Calculated properties

r2SCAN+rVV10 gives SiH$_2$Cl$_2$ adsorbate on zinc-blende ZnS(110) carrying one H$_2$S per outermost Zn, a third of them dissociated (SH + H) (not dissociated, surface concentration 0.82E14 cm-2) a shortest nonbonded distance from adsorbate Si to surface S of 3.46 Å, a largest change in Si-Cl bond length on adsorption of 0.022 Å and a largest change in Si-H bond length on adsorption of -0.003 Å.